amorphous InGaZnO4 of low density (4.75 g/cm³), Ga atom (bonded to 4 O; 2.46 Å from the defect) at an O vacancy (charge 0; the missing O was bonded to 1 In and 2 Ga; nearest metals In at 1.6 Å, Ga at 1.6 Å, Ga at 2.5 Å, Ga at 3.3 Å and Ga at 3.6 Å)
functional: LAK on r2SCAN geometries
remark: such values missed their lab check; a learned potential made the glass; includes a lasting rearrangement of the glass
NQCC C_Q for Ga-71: 29.6 MHz

amorphous Ga2O3 (a-Ga2O3), Ga atom (bonded to 5 O; 3.22 Å from the defect) at an O vacancy holding one H (charge +1; as H on metal; the missing O was bonded to 4 Ga; nearest metals Ga at 1.8 Å, Ga at 2.1 Å, Ga at 2.2 Å, Ga at 2.3 Å and Ga at 3.4 Å)
functional: DFT-r2SCAN
remark: such values missed their lab check; a learned potential made the glass
NQCC C_Q for Ga-71: -16.7 MHz
EFG tensor asymmetry: 0.55